L12 Pt3Ti was studied in r2SCAN, where its D(E) averaged from about 0.2 eV below to about 0.2 eV above E_F equals 0.353 states/eV per atom and its average band velocity magnitude at E_F equals 2.838 10⁵ m/s.

Pt (space group Fm-3m) (+2% uniaxial strain along [001]) was studied in PBEsol, where its D(E) averaged from about 0.2 eV below to about 0.2 eV above E_F equals 1.780 states/eV per atom, its average band velocity magnitude at E_F equals 4.318 10⁵ m/s, its free-carrier plasma energy averaged over all directions equals 8.858 eV, its intraband plasma energy for polarisation parallel to the basal plane equals 8.876 eV, its c-axis Drude plasma frequency equals 8.823 eV and its directionally averaged resistivity–mean free path product equals 3.472 10⁻¹⁶ Ω m². Experiment gives unstrained Pt (Fm-3m) a plasma energy of 5.1 eV and a plasma energy of 6.6 eV (300 K, infrared Drude fit). Experiment gives unstrained Pt (fcc, Fm-3m) a plasma energy of 5.15 eV (optical).

YMoPb (space group P4/nmm) was studied in LDA (VWN), where its D(E) averaged from about 0.2 eV below to about 0.2 eV above E_F equals 1.085 states/eV per atom.

Within r2SCAN, AlPd (space group P213) ((001) in-plane biaxial strain of -1%) is found to have a D(E) averaged from about 0.2 eV below to about 0.2 eV above E_F of 0.252 states/eV per atom, a total energy per atom referenced to zero strain of 2.573 meV per atom and a mean biaxial stress (tension positive) of -2.977 GPa.